Calculations on the gas-phase dissociative ionization e⁻ + Si(OMe)3(OPh) → Si(OMe)3 + OPh⁺ + 2 e⁻ with B2GP-PLYP-D3(BJ)//ωB97X-D3(BJ) (remark: not checked against measurements) yield a thermochemical threshold energy at 0 K of 13.14 eV.

Calculations on gaseous GaMe2(tBu)⁻ (doublet, anion of: (tert-butyl)dimethylgallium) with ωB97X-D3(BJ) (remark: the ion is at best metastable) yield a shortest Ga-C distance (center to ligand) of 2.038 Å, a longest Ga-C distance (center to ligand) of 2.062 Å, a smallest C-Ga-C angle of 109 degrees and a largest C-Ga-C angle of 110 degrees.

With r²SCAN, we obtain for HfO2 in the polar orthorhombic phase (space group Pca2_1, No. 29) with uncompensated V_O on 3.12% of O sites (film orientation: (001), biaxial strain: 0%, cell: Hf32O62, single domain, long axis: 1, polarization direction (fluorite reference): 3) (remark: not checked against measurements) an elastic constant C11 of 386 GPa, an elastic constant C22 of 402 GPa, an elastic constant C33 of 381 GPa, an elastic constant C23 of 127 GPa, an elastic constant C13 of 110 GPa and an elastic constant C12 of 148 GPa.

With ωB97M-V//r²SCAN+rVV10, we obtain for the reaction MoOCl4 → MoOCl3* + Cl* on amorphous SiO2 dried to 1.4 free OH per nm², with strained Si atoms exposed (1.45 nm² periodic slab model) (remark: not checked against measurements; one patch of a glass that a learned potential made; the slab has a lower form) a reaction energy (from the separated reactants to the adsorbed products) of -3.06 eV.

Calculations on the first transition state in the aqueous cleavage of the Nb-N bond of NbO(OH)2-NHNbO(OH)2 (a cluster model of the oxidised surface of a nitride of Nb) by H2O2 (keeping its O-O bond) (3 further explicit waters, etchant at 1 mol/L, a path on which the metal first binds the new group; at this point: Nb-O forms) with B3LYP-D4/C-PCM yield a Nb-N distance (bond to the leaving group) of 2.260 Å, a magnitude of the imaginary frequency of 83 cm-1, a Nb-O distance (forming bond) of 3.215 Å and an angle between the forming bond and the bond to the leaving group of 94 degrees.

Calculations on the reaction O-H* + Ta(NMe2)5 → O-Ta(NMe2)4* + HNMe2 (first ligand exchange) on a-HfO2 surface, OH coverage 6.7 nm⁻² (1.19 nm² simulation cell) with HSE06-D3(BJ)//r²SCAN+rVV10 (remark: not checked against measurements; a more strongly bound state lies off this path; one patch of a glass that a learned potential made) yield an adsorption energy before reaction (negative if bound) of -1.42 eV.

Calculations on a 6-layer WS2 nanosheet in an AbA-BcB-CaC-AbA-BcB-CaC arrangement (sites labeled bottom to top, uppercase for anions and lowercase for cations) with HSE06-D3(BJ) on r²SCAN+rVV10 geometries (remark: not checked against measurements) yield an electrostatic potential step (vacuum above minus below) of -245.2 mV and an out-of-plane 2D polarization (positive upward) of -2.171 pC/m.

Calculations on Ni_Si in 4H-SiC in P63mc, hexagonal (ground-state configuration in each charge state) with HSE06 (remark: not checked against measurements) yield a transition level above valence band (-1/-2) of 2.30 eV, a pressure coefficient of the transition level's height above the valence band (-1/-2) of 11 meV/GPa and a pressure coefficient of the transition level's depth below the conduction band (-1/-2) of -9 meV/GPa.

With B2GP-PLYP-D3(BJ)//ωB97X-D3(BJ), we obtain for the gas-phase dissociative electron attachment e⁻ + Hf(SH)2 → Hf(SH)⁻ (rearranged) + SH (remark: not checked against measurements) a thermochemical threshold energy at 0 K of 1.34 eV.

With harmonic transition-state theory on r²SCAN+rVV10//rev-vdW-DF2, we obtain for CH2N* → HCN* + H* on Ru(10-11) (remark: the same calculation in rev-vdW-DF2 missed its lab check on barriers) a log10 of the forward rate constant in s⁻¹ (200 °C) of 10.3, a log10 of the forward rate constant in s⁻¹ (300 °C) of 10.8, a log10 of the forward rate constant in s⁻¹ (400 °C) of 11.1 and a log10 of the backward rate constant in s⁻¹ (300 °C, per site at unit coverages) of 6.4.

Calculations on tetragonal RuAl2 in I4/mmm, tetragonal (r2SCAN-relaxed structure) with r²SCAN + Boltzmann transport with a constant mean free path (remark: not checked against measurements; its Fermi surface is small, so slight doping could change this greatly; it has a gap, or nearly one, in some functional, so may be no metal) yield a transverse orbital magnetoresistance Δρ/ρ (averaged over three axes, with field times mean free path at 100 T nm) of 4.0 %, a transverse orbital magnetoresistance Δρ/ρ (averaged over three axes, with field times mean free path at 1000 T nm) of 280 %, a longitudinal orbital magnetoresistance Δρ/ρ (averaged over three axes, with field times mean free path at 100 T nm) of 0.24 % and a longitudinal orbital magnetoresistance Δρ/ρ (averaged over three axes, with field times mean free path at 1000 T nm) of 3.9 %.

Calculations on Al_W in a-W64B20N16 (averaged over sites) with r²SCAN (remark: not checked against measurements; a learned potential made the glass; some hops don't start from their lowest state; sites were chosen for an easy hop of the host's atom) yield a binding energy to a neighbouring W vacancy (positive if they attract) of 0.22 eV.

With ωB97X-D3(BJ), we obtain for gaseous RuF2(OH)⁺ (triplet, cation of: difluoro(hydroxo)ruthenium) a Ru-F distance (center to ligand) of 1.759 Å, a Ru-O distance of 1.768 Å, a F-Ru-F angle of 134 degrees and a F-Ru-O angle of 113 degrees.

With ωB97M-V//ωB97X-D3(BJ), we obtain for the gas-phase ion-pair formation e⁻ + Al(NEt2) → Al⁻ + NEt2⁺ (rearranged) + e⁻ (remark: not checked against measurements) a thermochemical threshold energy at 0 K of 8.51 eV.

Calculations on the gas-phase dissociative ionization e⁻ + SnCl2(NEt2) → SnCl(NEt2) + Cl⁺ + 2 e⁻ with ωB97M-V//ωB97X-D3(BJ) (remark: not checked against measurements) yield a thermochemical threshold energy at 0 K of 15.26 eV.

Calculations on interstitial F at the 1/2⟨111⟩ screw dislocation in W in Im-3m (Burgers vector 1/2⟨111⟩, line along ⟨111⟩, one defect per 8.2 Å of line) with RPBE on PBEsol geometries (remark: the same calculation in r2SCAN missed its lab check) yield a binding energy to the dislocation (positive if they attract) of 1.44 eV.

Calculations on a lone nickel (Ni) atom on free-standing pristine graphene, lattice stretched 4% in both in-plane directions (at the transition state for crossing the sheet) with r²SCAN+rVV10 yield a distance from the sheet's mid-plane of 0.44 Å, a Bader charge of Ni of 0.62 e, a Hirshfeld moment of Ni of 0.00 μB, a net spin moment of 0 μB, a shortest Ni-C distance of 1.77 Å and a deformation energy of the sheet of 8.34 eV.

Calculations on an O atom (bonded to H and O; donating an H bond to N) of intact adsorbed H2O2 on clean (10-10) surface of AlN (surface concentration Γ = 1.08 nm⁻²) with HSE06 ΔSCF on r²SCAN+rVV10 geometries (remark: its lab check passed, but had no case like this; at best metastable, as a reacted form is lower; less sure, as electrons probably drifted into a level that the hole pulls down) yield a core-level O 1s binding energy (from the vacuum level of the adsorbate-free surface, calibrated to one measured line) of 537.64 eV.

With r²SCAN, we obtain for AlN (wurtzite), Hf content 6.25% of cation sites, compensating cation vacancies 2.08% of cation sites (cell and ions relaxed to zero stress, one Al44Hf3N48 SQS cell, single ferroelectric domain) (remark: not checked against measurements) a piezoelectric constant e33 of 1.64 C/m², a piezoelectric constant e31 of -0.55 C/m², a piezoelectric constant e15 of -0.31 C/m² and a piezoelectric constant e31,f of a clamped film of -1.09 C/m².

Calculations on gaseous BMe2(NEt2) (name: (diethylamino)dimethylborane) with binary-encounter-Bethe (BEB) theory on Hartree-Fock orbitals with an ωB97M-V threshold (remark: not checked against measurements) yield a total electron-impact ionization cross section at 10 eV of 0.198 Å², a total electron-impact ionization cross section at 12 eV of 0.547 Å², a total electron-impact ionization cross section at 15 eV of 1.91 Å², a total electron-impact ionization cross section at 20 eV of 6.41 Å², a total electron-impact ionization cross section at 30 eV of 13.2 Å² and a total electron-impact ionization cross section at 50 eV of 19.0 Å².

With PBE0-D3(BJ)//ωB97X-D3(BJ), we obtain for the gas-phase dissociation Zn(iBu) → Zn + iBu (remark: not checked against measurements) a bond dissociation energy at 0 K of 0.56 eV.

With ωB97M-V/SMD//B3LYP-D4, we obtain for the aqueous cleavage of the Si-C bond of Si(OH)2-CH2 in the ring Si(OH)2CH2(SiH2CH2)2 (a cluster model of SiC or SiCO) by F⁻ (3 added explicit waters, c(etchant) = 1 mol/L, along the associative path) (remark: this method missed its lab check) an electronic energy of the reactant complex relative to the separated reactants of -50.6 kJ/mol, an electronic energy of the first transition state relative to the separated reactants (Si-F forms) of -5.0 kJ/mol, an electronic energy of the intermediate relative to the separated reactants (adduct) of -17.0 kJ/mol, an electronic energy of the second transition state relative to the separated reactants (Si-C breaks and H transfer) of 78.2 kJ/mol and an electronic energy of the product complex relative to the separated reactants of -120.6 kJ/mol.

With r²SCAN+rVV10, we obtain for polar orthorhombic (Pca21) ZrO2 with Sc on 6.25% of the cation sites and compensating vacancies on 1.56% of the O sites ((111) film at +1% biaxial strain, one quasi-random Zr30Sc2O63 cell, uniform polarization reversal with oxygen crossing the cation planes, through Pbcm) a mean travel of the anions relative to the cations of 0.734 Å and an effective charge of an anion over its travel of -2.01 e.

Calculations on a C atom (bonded to H and 2 C; C-C 1.38 to 1.41 Å; the lower in binding energy of 2 such) of gaseous benzotriazole (isolated molecule) with RPBE ΔSCF on r²SCAN+rVV10 geometries yield a core-level C 1s binding energy (from the vacuum level, calibrated to one measured line) of 290.37 eV and a core-level C 1s binding-energy shift (relative to C bonded to 4 H in gaseous CH4) of -0.47 eV.

With LAK on r²SCAN geometries, we obtain for an O atom (bonded to 2 In and 2 Zn; to 1 In and 2 Zn without the defect; 3.06 Å from the defect) at an O vacancy holding one H (charge +1; as H on metal; the missing O was bonded to 2 In and 2 Zn; nearest metals In at 1.9 Å, Zn at 2.5 Å, In at 2.6 Å, Zn at 3.0 Å and Zn at 3.4 Å) in amorphous In-Ga-Zn-O (In:Ga:Zn = 1:1:2) (remark: such values missed their lab check; a learned potential made the glass) a quadrupole coupling C_Q of ¹⁷O of 4.53 MHz.

Calculations on interstitial N at the coincidence interface of B20 CoSi(001) with N-terminated TiN(111) (areal solute density 1/1.15 nm⁻², commensurate 6:15 surface cells, θ = 0°, ε(TiN) = 1.5%, -2.4%) with r²SCAN (remark: not checked against measurements; an idealized interface, with no sites tried inside the TiN; may not be fully relaxed; the host has moments that may be an artifact; the interface was relaxed in a higher electronic state) yield a segregation energy from an interstitial site in bulk CoSi (negative if bound) (most stable site) of -3.18 eV.

Calculations on the aqueous Si(OH)F2-OSiH3 + H2F3⁻ reaction (Si–O cleavage, SiO2 cluster model) (3 added explicit waters, c(etchant) = 1 mol/L, along the associative path) with ωB97M-V/SMD//B3LYP-D4 (remark: this method missed its lab check) yield a Gibbs energy barrier at 25 °C (largest rise from the reactants or any minimum reached first) of 27.3 kJ/mol and a log10 of the Eyring rate per bond in s⁻¹ (25 °C, 1 mol/L of etchant) of 8.0.

Calculations on a single Pt adatom on suspended graphene containing a H-passivated divacancy, one H on each of its 4 edge atoms with HSE06+rVV10 on r²SCAN+rVV10 geometries (remark: not checked against measurements; a trap on the path costs more to leave; the highest hop lies on one face, not in the crossing) yield a barrier to pass through the sheet from where it lands of 0.98 eV.

Calculations on the gas-phase reaction ScCp2H → ScCp2 + H with a collision-limit estimate on ωB97M(2)//PBE0-D3(BJ) (remark: not checked against measurements) yield a log10 of an upper bound on the high-pressure rate constant in s⁻¹ (200 °C) of -15.4, a log10 of an upper bound on the high-pressure rate constant in s⁻¹ (300 °C) of -9.8 and a log10 of an upper bound on the high-pressure rate constant in s⁻¹ (400 °C) of -5.9.

With LAK on r²SCAN geometries, we obtain for an O atom (bonded to 1 In and 2 Zn; 3.23 Å from the defect) at an O vacancy (charge +2; the missing O was bonded to 2 In and 1 Zn; nearest metals In at 1.9 Å, Zn at 2.0 Å, In at 2.2 Å, In at 3.0 Å and In at 3.2 Å) in amorphous In-Zn-O with In:Zn = 5:1 (remark: such values missed their lab check; a learned potential made the glass; the structure isn't a minimum in HSE06) a quadrupole coupling C_Q of ¹⁷O of 4.29 MHz.

With PBE0-D3(BJ)//ωB97X-D3(BJ), we obtain for the gas-phase dissociation OEt → MeCHO + H (parent molecule: ethoxyl radical) (remark: not checked against measurements; a structure keeps a stray imaginary mode) a bond dissociation energy at 0 K of 0.81 eV.

Calculations on fluorine-modified In2O3(111) (bixbyite, bare starting surface, 1.7 substitutions/nm², each replacing one O with 2 F) (in-plane supercell area: 1.78 nm2) with HSE06//r²SCAN+rVV10 yield a shift of the vacuum level from the unmodified surface (against the potential deep in the slab) of 0.46 eV.